Simulation summary

Formula & Symmetry & Functional & Shear elastic modulus [GPa] & Modulus of elasticity in tension [GPa] & Poisson's ratio (μ) & Volumetric mass density [g/cm3] & K [GPa] & Universal anisotropy index A^U & expt. \\
\hline
MgCo4P2 & P42/mnm & r²SCAN & 77.5 & 203 & 0.31 & 6.51 & 177 & 0.39 & - \\
Ag3MnF7 & Cm & r2SCAN+U & 13.3 & 37.1 & 0.39 & 5.58 & 55.2 & 0.82 & - \\
ZrAl2Ge & I4/mmm, no. 139 & r²SCAN & 71.9 & 178 & 0.24 & 5.23 & 113 & 0.68 & - \\
pirquitasite (silver zinc tin sulfide) & I-4, no. 82 & r²SCAN & 17.0 & 46.8 & 0.37 & 4.77 & 61.4 & 0.94 & density = 4.822 g/cm³ (pirquitasite, X-ray density, natural mineral) \\
Rh2FeGa & P4/mmm, no. 123 & r²SCAN & 75.2 & 202 & 0.34 & 10.2 & 216 & 1.8 & - \\
C13H16Br2Zr & P-1, no. 2 & r2SCAN+rVV10 & 5.4 & 13.9 & 0.28 & 2.05 & 10.5 & 0.72 & - \\
Ca8AgGa2 & C2/m, no. 12 & r²SCAN & 15.6 & 39.1 & 0.25 & 2.74 & 25.6 & 0.96 & - \\
La3NiAg & C2/m, no. 12 & r²SCAN & 14.4 & 38.3 & 0.33 & 6.78 & 37.7 & 0.32 & - \\
K3PoF & Pm-3m, no. 221 & r2SCAN+rVV10 & 15.9 & 38.9 & 0.22 & 3.89 & 23.2 & 0.02 & - \\
NiIr6Ga5 & Immm, no. 71 & r²SCAN & 90.6 & 242 & 0.34 & 15.9 & 250 & 0.23 & - \\
La2Au4GaGe3 & P-4m2, no. 115 & r²SCAN & 35.1 & 94.5 & 0.35 & 10.7 & 102 & 0.40 & - \\
Sc3SiC3 & Cmcm, no. 63 & r²SCAN & 98.4 & 242 & 0.23 & 3.56 & 149 & 0.14 & - \\
HfCuAs2 & P4/nmm & r²SCAN & 49.0 & 130 & 0.32 & 9.75 & 122 & 0.09 & - \\
YScCr2B8 & Pmc2_1, no. 26 & r²SCAN & 213 & 477 & 0.12 & 4.77 & 208 & 0.07 & - \\
PdSn3 & Cmce, no. 64 & r²SCAN & 29.8 & 78.6 & 0.32 & 8.36 & 71.6 & 0.28 & - \\
CaIrAl5 & P4/mmm, no. 123 & r²SCAN & 68.6 & 165 & 0.20 & 4.79 & 92.2 & 0.31 & - \\